{"formula": "Ge2PBr", "case": "free-standing 2D crystal, +1% biaxial strain in its plane", "xc": "LDA", "remark": "doubtful", "hole effective mass (harmonic mean over directions) [m_0]": 0.276}
{"formula": "Lu2ScAlO6", "sg": "No. 87", "case": "at 16 GPa", "xc": "PBEsol", "remark": "doubtful", "hole effective mass (harmonic mean over directions) [m_0]": 1.273}
{"formula": "Cu3BrI2", "sg": "No. 8", "case": "Cm order", "xc": "GFN1-xTB (tight binding)", "hole effective mass (harmonic mean over directions) [m_0]": 1.044, "Hill-averaged shear modulus GH [GPa]": 15.55, "Hill-averaged Young's modulus [GPa]": 42.40, "highest Γ-point phonon frequency of the simulation cell [cm-1]": 196.2, "ΔE vs. Imm2 order [meV atom⁻¹]": 4.007}
{"formula": "SrFe2HfO6", "sg": "R3", "case": "+2% biaxial strain in the (0001) plane", "xc": "optB88-vdW", "remark": "doubtful", "hole effective mass (harmonic mean over directions) [m_0]": 3.086}
{"formula": "CdPbZr2S6", "sg": "No. 25", "xc": "r²SCAN", "hole effective mass (harmonic mean over directions) [m_0]": 0.828}
{"formula": "Li7NbO6", "sg": "No. 146", "case": "+2% biaxial strain in the (10-10) plane", "xc": "PBEsol", "hole effective mass (harmonic mean over directions) [m_0]": 1.259, "strain energy Es [meV atom⁻¹]": 3.633, "mean in-plane stress (negative in compression) [GPa]": 3.546}
{"formula": "AgCrO2", "sg": "No. 12", "case": "-3% biaxial strain in the (100) plane, other dimensions held", "xc": "PBEsol", "remark": "doubtful", "hole effective mass (harmonic mean over directions) [m_0]": 0.947}
{"formula": "LaYScAlO6", "sg": "R3", "case": "+2.4% biaxial strain in the (10-10) plane, other dimensions held", "xc": "r²SCAN", "remark": "doubtful", "hole effective mass (harmonic mean over directions) [m_0]": 1.761}
{"formula": "BaCaZr2O6", "sg": "No. 123", "case": "at 12 GPa", "xc": "PBE", "remark": "doubtful", "hole effective mass (harmonic mean over directions) [m_0]": 1.221}
{"formula": "Hf3SnO8", "sg": "P-43m", "xc": "LDA", "hole effective mass (harmonic mean over directions) [m_0]": 1.557}
{"formula": "Cu4In3AlO8", "sg": "No. 10", "case": "+0.5% uniaxial strain along [001]", "xc": "r²SCAN", "remark": "doubtful", "hole effective mass (harmonic mean over directions) [m_0]": 3.225}
{"formula": "Cd5ZnS5Se", "sg": "No. 3", "case": "+3% uniaxial strain along [001]", "xc": "PBEsol", "hole effective mass (harmonic mean over directions) [m_0]": 0.258, "strain energy Es [meV atom⁻¹]": 2.420, "uniaxial stress (tension positive) [GPa]": 1.164}